At the r2SCAN meta-GGA level, a gold-on-copper substitution in theta-CuAl2 (remark: not checked against measurements) shows a lowest eigenvalue of the elastic dipole tensor (positive for lattice expansion) of 5.7 eV, a middle principal value of the elastic dipole tensor P_ij (positive = expands the crystal) of 5.7 eV and a highest principal component of the elastic dipole tensor, P_max (positive for expansion of the host) of 8.0 eV.
According to r2SCAN+rVV10, monoclinic (P21/c) ZrO2 with Ge on 9.38% of the cation sites (stress-free, one quasi-random Zr29Ge3O64 cell) (remark: not checked against measurements; the polar phase is strongly distorted) has an E − E_Pca2_1 of -24.2 meV per formula unit.
According to RPBE on rescaled rev-vdW-DF2 geometries, S_Sc in Al3Sc(111) (Al/Sc-terminated, site depth 4.9 Å) (S shifts off the site during geometry optimization) (remark: the same calculation in rev-vdW-DF2 missed its lab check on pure metals) has a ΔE for host + H2S(g) → host with S replacing one Sc + H2(g) + Sc(s) of 2.77 eV.
According to transition-state theory on ωB97M-V//r2SCAN+rVV10, the reaction O-H* + Hf(OtBu)4 → O-Hf(OtBu)3* + tBuOH (Hf(OtBu)4 = tetrakis(tert-butoxo)hafnium) at a full inhibitor layer of butanethiol (bound by BuSH + OH* → C4H9S* + H2O; 3.3 per nm²) on amorphous HfO2 with 6.7 OH per nm² (1.19 nm² cell, gas at 10 Pa) (remark: not checked against measurements; a surface atom is drawn up, over an unknown barrier; an unconfirmed saddle; crowded by its periodic images; one patch of a glass that a learned potential made; with estimated vibrations) has a log10(r_net / s⁻¹) per site at 150 °C, competing reactions neglected of -10.4, a log10(r_net / s⁻¹) per site at 250 °C, competing reactions neglected of -9.8 and a log10(r_net / s⁻¹) per site at 350 °C, competing reactions neglected of -9.4.
At the HSE06 hybrid DFT level, a Si dangling bond (backed by two Ge and one Si) with added H near the interface of HfO2/SiO2 on Si0.75Ge0.25(001) strained to Si (0.6 Å deep in Si0.75Ge0.25 from interface 4, the bottom (001) face of Si0.75Ge0.25 in contact with SiO2) (remark: one site in one model; shallow levels aren't counted; a lower structure may be missing) shows a q (E_VBM ≤ E_F ≤ E_CBM, Si0.75Ge0.25) of 0.00 e.
At the CCSD(T)//PBE0-D3(BJ) level, the gas-phase reaction GeH3(vinyl) → GeH4 + C2H2 (remark: not checked against measurements) shows a single-step barrier height in enthalpy at 298 K of 390.6 kJ/mol.
According to r2SCAN meta-GGA, F_O in amorphous In-Ga-Zn-O (In:Ga:Zn = 4:2:3) (charge: +1, species: fluoride, F neighbors: Ga 1.91 Å, Ga 2.05 Å) (remark: a learned potential made the glass) has a harmonic wavenumber of the highest localised defect vibration (host immobilised) of 454 cm⁻¹ and a Bader charge of that F of -0.81 e.
According to DD-PBE0 on HSE06 geometries, C on O's site next to P on Si's site in alpha-quartz SiO2 (space group P3221) (charge 0, spin 1/2, about C1 symmetry, nucleus: C with 1 P at 1.64 Å and 1 Si at 1.77 Å, part of the defect and with the most spin) has a carbon-13 contact hyperfine coupling of 63.9 MHz, an anisotropic ¹³C HFC A_aniso (A∥ = A_iso + 2A_aniso) of 65.9 MHz and a spin density integrated over the atom's Voronoi cell of 0.801 electrons.
At the ωB97X-D3(BJ) level, gaseous Si(OMe)2(OtBu)⁺ (singlet, cation of: (tert-butoxo)dimethoxosilicon) shows a shortest centre–ligand Si–O bond distance of 1.555 angstrom, a max. central atom-ligand distance d(Si-O) of 1.566 angstrom, a smallest angle subtended at silicon by two bonded oxygen atoms of 118 deg and a θ_max(O–Si–O) of 122 deg.
At the scalar-relativistic LDA level, a neutral Ar atom interacting with a neutral K atom in vacuum (head-on approach along the lowest potential curve found, at the stated c.m. energy) (remark: not checked against measurements) shows a minimum interatomic separation R_min in a collision at 1000 eV of 0.4608 angstrom and a minimum interatomic separation R_min in a collision at 3000 eV of 0.2981 angstrom.
According to r2SCAN+rVV10, HfCl4 adsorbed on Ge(100)-(2×1), with one OH and one H on each dimer, and every OH on the same side of the row (coverage 0.78 per nm², intact) (remark: at best metastable, as a reacted form is lower in r2SCAN+rVV10) has a deformation energy of the surface of 0.46 eV, a deformation energy of the adsorbate of 0.88 eV, an interaction energy of the deformed adsorbate and surface of -3.00 eV, a nonlocal vdW term of the adsorption energy of -0.44 eV, a change in zero-point energy upon adsorption of 0.02 eV and a maximum harmonic frequency of the adsorbate of 358 cm⁻¹.
According to r2SCAN meta-GGA, an In atom (bonded to 6 O; 3.84 Å from the defect) at an O vacancy holding one H (charge -1; as H on metal; the missing O was bonded to 1 In, 2 Ga and 1 Zn; nearest metals Ga at 1.8 Å, In at 2.0 Å, In at 2.2 Å, Zn at 2.5 Å and In at 3.2 Å) in amorphous phase of In-Ga-Zn-O with 1:2:1 cation stoichiometry (remark: such values missed their lab check, which had only other elements; a learned potential made the glass; the structure isn't a minimum in HSE06; metals trap two of the electrons, and in HSE06 such forms are almost never as stable as charge +1) has a nuclear quadrupole interaction constant C_Q(¹¹⁵In) of 126 MHz and an asymmetry parameter of the nuclear quadrupole interaction of 0.49.
According to r2SCAN meta-GGA, a Ga atom (bonded to 5 O; 2.44 Å from the defect) at an O vacancy (charge +2; the missing O was bonded to 3 Ga; nearest metals Ga at 1.9 Å, Ga at 1.9 Å, Ga at 2.4 Å, Zn at 2.7 Å and Zn at 3.1 Å) in amorphous phase of In-Ga-Zn-O with 1:3:2 cation stoichiometry (remark: not checked against measurements; a learned potential made the glass; without the cell's charged background, about 0.2 eV higher per unit of positive charge; with the core hole its sign may differ) has an initial-state chemical shift of the Ga 1s binding energy from its mean in the defect-free film of 0.36 eV and an initial-state Ga 1s core-level binding energy shift relative to the same atom in the defect-free structure of 0.60 eV.
At the rev-vdW-DF2 level, the reaction Mo((CH3)3CN)2(N(CH3)2)2(NH2)* → Mo((CH3)3CN)2(HN(CH3)2)(N(CH3)2)(NH)* on Mo/N-terminated β-Mo2N(001) (remark: the program warned about an electronic state; a much lower path may exist) shows a length of the breaking N-H bond in the transition state of 1.25 angstrom, a length of the forming N-H bond in the transition state of 1.34 angstrom, a magnitude of the TS imaginary frequency with the slab atoms held fixed of 1273 cm⁻¹, a net Bader charge of the adsorbate at the transition state of -0.99 e and an E_ZPE(TS) − E_ZPE(IS) of -0.13 eV.
At the r2SCAN on r2SCAN+rVV10 geometries level, a surface Ru atom (bonded to H and 9 Ru; level with the adsorbate-free surface's top heavy atom; one of 2 alike) beside the adsorbed product of the step BH3 → BH2* + H* on adsorbate-free Ru (0001) facet (0.99 nm⁻² coverage) (remark: the product may have lower forms) shows a Q_Bader of Ru (ground state) of 0.01 e and a final-state Bader charge of Ru, including the core-hole charge of -0.27 e.
According to RPBE//rev-vdW-DF2, the reaction Co(CH2CHCH2)(CO)3(g) + 2/3 Si3H8(g) → CoSi2(s) + 1/2 C2H4(g) + C2H2(g) + 3 CO(g) + 19/6 H2(g) (remark: this method missed its lab check, putting depositions too far uphill) has an electronic contribution to the reaction energy of 2.89 eV, a Gibbs free energy of reaction at 200 °C and 1 bar partial pressure of each gas of -1.17 eV, a Gibbs free energy of reaction at 300 °C and 1 bar partial pressure of each gas of -1.91 eV and a Gibbs free energy of reaction at 400 °C and 1 bar partial pressure of each gas of -2.66 eV.